HfSnGe2O8 [C2/m] / DFT (r2SCAN) / electron band mass: 0.31 m₀
SrCaSnPbTe4 [P2/m], +3% uniaxial strain along [010], other dimensions held / GLLB-SC / electron band mass: 0.24 m₀
Al2 Se5 [C2/m], at 4.5 GPa / r²SCAN+rVV10 / electron band mass: 0.25 m₀
monoclinic scandium oxyfluoride, +2% biaxial strain in the (001) plane, other dimensions held / DFT (r2SCAN) / electron band mass: 2.77 m₀
BeCdHgSe3 [P3m1] / mTASK / electron band mass: 0.14 m₀
AgAu3Ga4O8 [R-3m] / TASK / electron band mass: 0.49 m₀
NaAgI6 [P-1], +0.75% biaxial strain in the (001) plane / hybrid DFT (HSE06) / electron band mass: 1.23 m₀
O1 Se2 Tl6 [P-3m1] / hybrid DFT (HSE06) / electron band mass: 0.20 m₀
Al4 Ga2 P3 Sb3 [P-4m2] / DFT (PBEsol) / electron band mass: 0.12 m₀
Zn2SnSiO6 [R3] / DFT (r2SCAN) / electron band mass: 0.27 m₀
As1 Cl2 F1 [Cm], at 2 GPa / rev-vdW-DF2 / electron band mass: 0.74 m₀
Li1 Sc1 Se1 Te1 [R3m] / DFT (r2SCAN) / electron band mass: 1.53 m₀
monoclinic zinc tungstate, +2% biaxial strain in the (010) plane / DFT (PBEsol) / electron band mass: 1.75 m₀
CH3Cl3Sn [Pnma] / PBEsol+D3(BJ) / electron band mass: 0.80 m₀
lead zirconate [Amm2], -1.5% uniaxial strain along [001] / hybrid DFT (HSE06) / electron band mass: 0.34 m₀
WSSe [P-6m2], -1% biaxial strain in the (0001) plane / GLLB-SC / electron band mass: 0.42 m₀
Hg2Cd3S3Se2 [Imm2] / mBJ / electron band mass: 0.16 m₀
carbon disulfide [P4_2/mnm] / r²SCAN+D3(BJ) (remark: doubtful) / electron band mass: 1.51 m₀
cadmium aluminate [P2_1/m] / DFT (r2SCAN) / electron band mass: 0.39 m₀
chrysene (C18H12) / rVV10 / electron band mass: 1.29 m₀
Cd1 Mn1 Se2 [Cm], +1.6% biaxial strain in the (001) plane / DFT (r2SCAN) / electron band mass: 0.17 m₀
ThZrTiO6 [Cm], -0.8% uniaxial strain along [100] / DFT (PBEsol) (remark: doubtful) / electron band mass: 2.73 m₀
Br1 Cl1 F1 H3 Sn1 [Pnma] / HISS / electron band mass: 1.92 m₀
SiH8 [I-4m2] / rev-vdW-DF2 (remark: doubtful) / electron band mass: 1.11 m₀